free-standing (010) slab of nonpolar orthorhombic (Pbcn) ZrO2 with 2 cation layers, orientation given in the axes of a 5.0 × 5.6 × 5.2 Å cell, both faces clean
functional: HSE06 on r2SCAN+rVV10 geometries
remark: not checked against measurements; the Pbcn crystal isn't quite a minimum; the film left that phase as it relaxed, and what it became depends on the search; the k-mesh can miss a band edge
ionisation energy (mean of both faces): 8.30 eV
electron affinity (mean of both faces): 2.96 eV
computed band gap (counting any surface states): 5.3 eV